Simulation summary

Zr7TaCo2Ni2 (Cmm2) was studied in DFT (PBEsol), where its cell volume per atom equals 17.3 Å³/atom. Within DFT (PBEsol), Y4LuP5 (I4/m) is found to have a cell volume per atom of 21.6 Å³/atom. Ta2Nb2Ru (I4/mmm) was studied in r2SCAN meta-GGA, where its cell volume per atom equals 17.0 Å³/atom. Within r2SCAN meta-GGA, Ba3Hf3As5P (Cm) is found to have a cell volume per atom of 26.3 Å³/atom. ordered BaHf0.5Zr0.25Ti0.25S3 (I4mm) was studied in DFT (PBEsol), where its cell volume per atom equals 23.7 Å³/atom. Within PET-MAD-S 1.6 (machine-learned potential), Hf3PtCu2Zn3 (P-62m) (remark: doubtful: it relaxed to a cell whose proportions differ from the given one's by over 8%) is found to have a cell volume per atom of 16.2 Å³/atom. CdGa4P4S (Cm) was studied in HSE06 hybrid DFT, where its cell volume per atom equals 21.2 Å³/atom. ThFe2Ge2 (I4/mmm) was studied in MACE-MPA-0 (machine-learned potential), where its cell volume per atom equals 16.8 Å³/atom. Within DFT (PBEsol), La3Y5ScGa6 (F222) is found to have a cell volume per atom of 25.8 Å³/atom. Within HSE12s, NiCu6 (P-1) is found to have a cell volume per atom of 11.8 Å³/atom. TaNb2Ge2 (P4/mbm) was studied in r2SCAN meta-GGA, where its cell volume per atom equals 16.6 Å³/atom. Cs2TaBr2Cl2I2 (Fmmm) was studied in HSE06 hybrid DFT, where its cell volume per atom equals 39.4 Å³/atom. CaAuZn2Ga (Fmm2) was studied in PET-MAD-S 1.6 (machine-learned potential), where its cell volume per atom equals 19.5 Å³/atom. IrAlF6 (R-3) was studied in r2SCAN meta-GGA, where its cell volume per atom equals 11.3 Å³/atom. YSc2Hf3C5N (P1) was studied in r2SCAN meta-GGA, where its cell volume per atom equals 13.0 Å³/atom. Within HSE06 hybrid DFT, AlGaS2Te (Cm) is found to have a cell volume per atom of 25.1 Å³/atom.